With r²SCAN+rVV10, we obtain for a rearranged form of bare β-Si3N4(0001), after adsorbing 6.0 HF per nm² (1.50 nm² cell) (remark: a rebuilt layer, which a real surface needn't reach) an E_HOMO of the slab's top half (vs. vacuum level) of -6.25 eV and a lowest unoccupied eigenvalue of the upper half of the slab, aligned to the vacuum level of -0.93 eV.